At the DFT (r2SCAN) level, GaMgLi$_{2}$ [No. 216] shows a formation enthalpy of -0.25 eV per atom.

At the r²SCAN+rVV10 level, Ta$_{2}$ScO$_{6}$Br [No. 63] shows a formation enthalpy of -3.01 eV per atom.

At the r²SCAN+rVV10 level, lithium hexachlorozirconate [No. 148] shows a formation enthalpy of -2.17 eV per atom.

At the vdW-DF-cx level, Be$_{2}$SeI$_{2}$ [No. 119] shows a formation enthalpy of -0.64 eV per atom.

At the DFT (r2SCAN) level, Al$_{4}$Ga$_{2}$O$_{9}$ [No. 165] shows a formation enthalpy of -2.89 eV per atom.

According to DFT (r2SCAN), Nd$_{2}$Li$_{7}$Te$_{6}$ [No. 160] has a formation enthalpy of -1.32 eV per atom.

According to DFT (r2SCAN), AgHg4O4F [C2/c] has a formation enthalpy of -0.55 eV per atom.

At the r²SCAN+rVV10 level, La$_{2}$Ca$_{3}$Sb$_{4}$ [No. 164] shows a formation enthalpy of -1.18 eV per atom.

According to DFT (r2SCAN), Sc$_{2}$MnLuNaF$_{12}$ [No. 1] has a formation enthalpy of -3.87 eV per atom.

According to DFT (PBE), cesium orthomolybdate [No. 164] has a formation enthalpy of -2.13 eV per atom. Experiment gives Cs2MoO4 (Pnma) a formation enthalpy of -1514.6 kJ/mol.

According to DFT (r2SCAN), Ba2AmZrO6 [P4/mmm] has a formation enthalpy of -3.30 eV per atom.

At the DFT (r2SCAN) level, Pd$_{3}$Mn$_{3}$P$_{2}$ [No. 189] shows a formation enthalpy of -0.49 eV per atom.

According to DFT (PBE), platinic oxide [No. 164] (non-spin-polarized) has a formation enthalpy of -0.48 eV per atom. In the lab, PtO2 (phase not stated) shows a formation enthalpy of -133.98 kJ/mol (298 K).

At the r²SCAN+rVV10 level, TlCa$_{2}$N [No. 63] shows a formation enthalpy of -0.83 eV per atom.

At the DFT (r2SCAN) level, RhPSe [No. 29] (non-spin-polarized) shows a formation enthalpy of -0.76 eV per atom.

At the r²SCAN+rVV10 level, Eu$_{3}$GeS$_{4}$Br$_{2}$ [No. 146] shows a formation enthalpy of -1.70 eV per atom.